Computed values

GaN (gallium nitride), defect pair of a Mn-for-Ga substitution and a F-for-N substitution (MnGa–FN), charge +1, spin 5/2, about Cs symmetry, nucleus: Mn with 3 N at 2.02 to 2.03 Å and 1 F at 2.29 Å, part of the defect and with the most spin; PBEsol on HSE06 geometries (remark: not checked against measurements); nuclear quadrupole coupling constant of ⁵⁵Mn: 104 MHz